Calculated properties

reaction Rh(EtCp)(chd)* → Rh(cyclo[CH2CHCHCHCHCH])(EtCp)* + H* on Rh(111) precovered with 7.6 CO per nm², 1.57 nm² cell, chd: 1,3-cyclohexadiene by harmonic transition-state theory on rev-vdW-DF2 (remark: this method missed its lab check on clean surfaces' barriers; any barrier to entering the layer is left out; may be too fast, as any rise to the separated fragments isn't counted) → log10(sr) at 300 °C, with sr the reactive sticking coefficient without blocking by the layer 0.0
*(CH3)2NNH2 → *CH3N(CH2)NH2 + *H on PF3*-precovered Mo(110), 3.6 PF3* nm⁻², surface cell area 1.12 nm² by harmonic transition-state theory on r2SCAN+rVV10//rev-vdW-DF2 (remark: the same calculation in rev-vdW-DF2 missed its lab check on clean surfaces' barriers; any barrier to entering the layer is left out; may be too fast, as any rise to the separated fragments isn't counted) → log10(sr) at 300 °C, with sr the reactive sticking coefficient without blocking by the layer 0.0
reaction Ru(cymene)(tmm)* → Ru(CH2C(CH)CH2)(cymene)* + H* on Ru(0001) precovered with 5.0 O per nm², 1.59 nm² cell, cymene: p-cymene, tmm: trimethylenemethane by harmonic transition-state theory on r2SCAN+rVV10//rev-vdW-DF2 (remark: the same calculation in rev-vdW-DF2 missed its lab check on clean surfaces' barriers; the barrier may be too low, as DFT didn't follow the whole path; any barrier to entering the layer is left out; may be too fast, as any rise to the separated fragments isn't counted) → log10(sr) at 300 °C, with sr the reactive sticking coefficient without blocking by the layer 0.0